Computed values

Ni_Rh in Co₂Nb₂Rh in P4/mbm (on 1 of 6 sublattice sites) was studied in r²SCAN+rVV10, where its substitutional energy equals 0.8 eV.
Zr_Hf in HfN₆NbTi₄ in P4mm (on 1 of 4 sublattice sites) was studied in GGA-PBEsol, where its substitutional energy equals 0.1 eV.
Sr substituting for Nb in D022 NbPd3 in I4/mmm (1 in 9) was studied in r²SCAN, where its substitutional energy equals 0.7 eV.
Ni_Pd in Al₃Pd₂PtZr₃ in P31m (on 1 of 6 sublattice sites) was studied in HSE06, where its substitutional energy equals 0.9 eV.
Within MACE-MPA-0 (machine-learned potential), Hf_Mo (site 2 of 2) in Mo₃V₅ in P4/mmm (on 1 of 12 sublattice sites) is found to have a substitutional energy of 1.1 eV.
P_Sb (6-fold site) in a sheet of Bi₂S₃Sb₂Se₃ (on 1 of 12 sublattice sites) was studied in GGA-PBEsol (remark: doubtful), where its substitutional energy equals 0.5 eV.
Hf_Zr (site 4 of 4) in CN₄VZr₄ in Cm (on 1 of 12 sublattice sites) was studied in r²SCAN (remark: doubtful), where its substitutional energy equals 0.1 eV.
Sb_Nb (site 3 of 3) in N₃Nb₄Ti₂ in Cm (on 1 of 12 sublattice sites) was studied in HSE06, where its substitutional energy equals 3.9 eV.
Within PET-OMat-S (machine-learned potential), Sn substituting for Pd in ZrPdSi in Pnma (1 in 8) is found to have a substitutional energy of 2.3 eV.
Ga_Sb in Ni₂SbSc in Fm3̄m (on 1 of 8 sublattice sites) was studied in PET-OMAD-S (machine-learned potential), where its substitutional energy equals -0.2 eV.
O substituting for C in Ti2C in I41/amd (1 in 8) was studied in GGA-PBEsol, where its substitutional energy equals -3.5 eV.
Within optB88-vdW, Cd_Ca in CaPt₃Sc₂ in P4/mmm (on 1 of 4 sublattice sites) (remark: doubtful: it includes the strain energy of another functional's geometry) is found to have a substitutional energy of 1.1 eV.
Within BEEF-vdW, Rb substituting for Ba in BaZnP2O7 in P-1 (1 in 4) (remark: doubtful: it includes the strain energy of another functional's geometry) is found to have a substitutional energy of 5.2 eV.
Mg_Sn in GePd₅Sn in P4/mmm (on 1 of 4 sublattice sites) was studied in r²SCAN+SOC (remark: doubtful: it includes the strain energy of another functional's geometry), where its substitutional energy equals -0.2 eV.
Ag substituting for Rh in ScRh2Si2 in I4/mmm (1 in 10) was studied in r²SCAN, where its substitutional energy equals 2.6 eV.
Y substituting for Sn in Cu2ZnSnS4 in I-4 (1 in 4) was studied in r²SCAN, where its substitutional energy equals -3.3 eV.